formula & space group & functional & result \\
\hline
Pd4PtNb & No. 65 & rev-vdW-DF2 & DOS near EF (about ±0.4 eV) 0.723 states/eV per atom \\
TlNaFr2Cl6 & No. 225 & r2SCAN & formation energy -1.74 eV atom⁻¹ \\